According to r2SCAN on r2SCAN+rVV10 geometries, a freestanding ZrO2 membrane with (011) faces and 8 cation layers, derived from the monoclinic P21/c polymorph (at -3% biaxial strain, bare) (remark: not checked against measurements) has a surface energy per unit area (mean of both faces, relative to the equally strained crystal) of 1.54 J/m², a formation energy from unstrained monoclinic (P21/c) bulk of 505.1 meV per cation, an energy of the equally strained parent crystal relative to the unstrained bulk monoclinic (P21/c) phase of 77.0 meV per cation and a magnitude of the vacuum potential step across the slab of 0.00 eV. According to one-shot HSE06 on r2SCAN+rVV10 orbitals and geometries, a vacuum-separated HfO2 (100) slab containing 6 cation planes and constructed from the antipolar orthorhombic structure (space group Pbca) (indexed on a 10.0 × 5.2 × 5.0 Å cell, with 1 NH3 taken up on each face per 26 Å² cell) (remark: not checked against measurements) has a surface energy per unit area (mean of both faces, relative to the crystal and free NH3 at 0 K) of 1.08 J/m², a relative energy ΔE taking the bulk m-phase (P21/c) and isolated NH3 at 0 K as zero of 353.7 meV per cation, a parent bulk phase energy with the monoclinic (P21/c) bulk set to zero of 56.9 meV per cation and a binding energy per adsorbed NH3 relative to the pristine film (negative for favorable binding) of -1.432 eV. At the r2SCAN+rVV10 level, a free-standing (-101) film of 8 cation layers cut from monoclinic (P21/c) Hf0.5Zr0.5O2 (Hf and Zr in alternate planes, with 3 HF taken up on each face per 35 Å² cell) (remark: not checked against measurements) shows a surface energy per unit area (mean of both faces, relative to the crystal and free HF at 0 K) of -0.94 J/m², a relative energy ΔE taking the bulk m-phase (P21/c) and isolated HF at 0 K as zero of -257.4 meV per cation and a binding energy per adsorbed HF relative to the pristine film (negative for favorable binding) of -1.945 eV.